Simulation summary

pyrochlore yttrium hafnate (space group Fd-3m) by DFT (r2SCAN) (remark: without LO-TO splitting) → highest zone-center phonon 800 cm⁻¹
ordered CdTe0.25Se0.5S0.25 (space group I-42m) by r2SCAN+rVV10 → formation energy -0.7 eV per atom
NiTh2C (space group Cmcm) by derived from the RPA on the volume (on r2SCAN's orbitals) → mass of Th per volume by the RPA 9.45 g/cm³
Be3Fe (space group I4/mmm), without spin polarization by DFT (r2SCAN) → density 4.21 g/cm³, cohesive energy 4.08 eV/atom